* a-Ru₃₀W₄₅C₂₅, melt-quench model: r2SCAN on PBEsol geometries (remark: a learned potential made the glass) rough share of the projected density of states at the Fermi level (on Ru) 46 %, rough share of the projected density of states at the Fermi level (on W) 51 %, rough share of the projected density of states at the Fermi level (on C) 3 %
* Σ3 (112)[1-10] symmetric tilt grain boundary in CsCl-type NiAl, 0 K tensile test along the boundary normal without Poisson contraction, 44-site bicrystal, smallest width 4.0 Å, boundary separation 13 Å, cutoff energy 450 eV, strain referenced to the pristine bicrystal length, tensile positive: r²SCAN normal stress (at 0% strain) -0.3 GPa, normal stress (at 3% strain) 7.6 GPa, normal stress (at 6% strain) 14.0 GPa, normal stress (at 9% strain) 19.1 GPa, normal stress (at 12% strain) 22.7 GPa, normal stress (at 15% strain) 25.0 GPa
* amorphous mixed oxide of indium, gallium and zinc in the atomic proportions 2:1:1, Ga atom (with a share of the trapped electrons; neighbours O at 1.85, 1.87 and 1.90 Å; nearest metal In at 2.80 Å; 1.52 Å from the defect) at an O vacancy with one H 2.1 Å away (charge -1; as H on metal; the missing O was bonded to 2 In and 1 Ga; the metals nearest to the vacant site are Ga at 1.5 Å, In at 1.7 Å, In at 2.3 Å, Ga at 3.8 Å and In at 3.9 Å): HSE06 on r2SCAN geometries (remark: such values missed their lab check; a learned potential made the glass; metals trap two of the electrons, and in HSE06 such forms are almost never as stable as charge +1) quadrupole coupling C_Q of ⁷¹Ga -8.8 MHz, field-gradient asymmetry η 0.76
* bare TiN (100) substrate, I atom (bonded to Ti of the surface) of reacted SiI4 (split into I3Si (on Ti) and I (on Ti)), surface coverage 0.86 nm⁻²: PBEsol ΔSCF on r2SCAN+rVV10 geometries (remark: not checked against measurements; other products may be lower) core-level I 3d5/2 binding-energy shift (relative to I bonded to Si in gaseous SiI4, after adding the adsorbate-free surface's work function) -4.69 eV
* Sb_3 on β-Si₃N₄(10-10) (4.5 NH₂ nm⁻² and 4.5 NH nm⁻²), energetically best mounded or standing shape: r2SCAN+rVV10 shortest Sb-Sb distance within the cluster 2.77 Å, shortest distance to a surface N atom 2.33 Å, net Bader charge on the cluster -0.10 e, net Hirshfeld spin moment on the cluster 1.0 μB, adhesion energy against the free cluster frozen in this shape (positive if bound) 1.31 eV
* gas-phase reaction NbCl₅ + HBr → NbBrCl₄ + HCl: ωB97X-D3(BJ) activation entropy at 298 K and 1 bar (from separated reactants, singlet path) -142.5 J/(mol K), zero-point contribution to the activation enthalpy (from separated reactants, singlet path) -2.7 kJ/mol
* intragranular diffusion of Ti in bulk Al: r²SCAN (remark: this method missed its lab check) migration barrier of the pair of substitutional Ti and a vacancy on Al sites 1.68 eV
* hydroxylated monoclinic HfO2(-111), with 2.3 terminal OH and 2.3 bridging OH per nm², after 4.6 exchanges per nm² of OH for Cl, one impact of a neutral 25 eV Ar atom, incident along the normal, aimed at a point 0.1 Å from the highest Hf atom, on a line that passes 1.97 Å from Cl 1.2 Å above the top and 0.10 Å from Hf 0.3 Å below the top, slab at 0 K, at the moment of the greatest force on the projectile: PBEsol on r2SCAN geometries (remark: not checked against measurements; one trajectory, not a mean) potential energy (relative to the slab at rest and the projectile far away) 17.59 eV